Calculated properties

Crystal, Space group, Case, Theory, Remark, Result
MnIr4, I4/m, "(001) surface, 3.8 Å film", HSE06, not the ground state, calculated electronic band gap 0.00 eV
CrMnIrSi, F-43m, "Sn substituting for Si, 1 in 8", PET-OMat-S (machine-learned potential), -, substitution energy E_sub 1.79 eV
SrLi2AsH, Cmcm, -, HSE06, -, calculated electronic band gap 1.86 eV
AgCu4Al2, -, "(100) film, about 8 Å thick (on the ordered crystal's own axes), with Ni for the outermost Ag", HISS, -, density of states N(E) averaged over approximately EF ± 0.2 eV 0.280 states/eV per atom